{"compound": "GaN (P63mc) with Cl on 2.78% of the N sites (1.2×10²¹ cm⁻³)", "system": "periodic array of neutral dopants, at the undoped r2SCAN lattice, no spin-orbit coupling", "method": "r²SCAN", "remark": "not checked against measurements", "shift of the valence band maximum on doping, referenced to the host atomic cores [eV]": -0.083, "fraction of spectral weight preserved at the valence band edge [%]": 93, "Cl contribution to the valence band maximum [%]": 0.3, "doping-induced conduction band edge shift (aligned at the host cores) [eV]": -0.131, "Bloch spectral weight of the CB edge [%]": 97, "Cl share of the CB edge [%]": 0.7}
{"compound": "orthorhombic Hf0.5Zr0.5O2(100) slab supported on non-crystalline SiO2", "system": "Si atom (bonded to 1 H at 1.42 Å and 3 O at 1.61 to 1.66 Å; bonded to the added H; 1.1 Å into the amorphous SiO2 from the interface) at an O vacancy with added 2 H (charge 0; 0.3 Å into the amorphous SiO2 from the interface) in a stack", "method": "r2SCAN ΔSCF on HSE06 geometries", "remark": "atoms' shifts narrowly missed their lab check; one small model of the interface; the alloy is an ordered stand-in; atoms move off their sites; the frozen core made Si's shifts 12% too large in test molecules", "Si 2p chemical shift relative to the same atom in the absence of the defect [eV]": -0.45}
{"compound": "wurtzite BeO", "system": "P_{Be} defect, N_defect = 1e20 cm^-3, charge state +1, free-carrier scattering omitted", "method": "PBEsol (partly with r2SCAN force constants) + T-matrix and Boltzmann transport", "remark": "the same calculation in r2SCAN missed its lab check on dopants that give free carriers; the defect's scattering is probably a little low; from a small supercell, whose images affect the defect strongly; rough, as an atom is too loosely held to be harmonic", "average inverse relaxation time for phonon-defect scattering at 3 THz (force-constant change ΔK only) [ns⁻¹]": 160, "average inverse relaxation time for phonon-defect scattering at 4 THz (force-constant change ΔK only) [ns⁻¹]": 80, "average inverse relaxation time for phonon-defect scattering at 6 THz (force-constant change ΔK only) [ns⁻¹]": 64, "average inverse relaxation time for phonon-defect scattering at 8 THz (force-constant change ΔK only) [ns⁻¹]": 97, "average inverse relaxation time for phonon-defect scattering at 12 THz (force-constant change ΔK only) [ns⁻¹]": 130, "average inverse relaxation time for phonon-defect scattering at 16 THz (force-constant change ΔK only) [ns⁻¹]": 170}
{"compound": "hydroxyl-covered m-HfO2(-111) with terminal OH at 2.3/nm², bridging OH at 2.3/nm² and H2O at 2.3/nm²", "system": "surface Hf atom (bonded to 7 O, and to F of the adsorbate; 2.4 Å below the adsorbate-free surface's top heavy atom) beside reacted F2 (split into 2 × F (on Hf)), areal coverage of 0.76 per square nanometer", "method": "r2SCAN+rVV10", "remark": "other products may be lower", "shortest Hf–O bond length [Å]": 2.02, "Hf-O bond length (max) [Å]": 2.61, "length of the Hf-F bond to the adsorbed species [Å]": 2.09}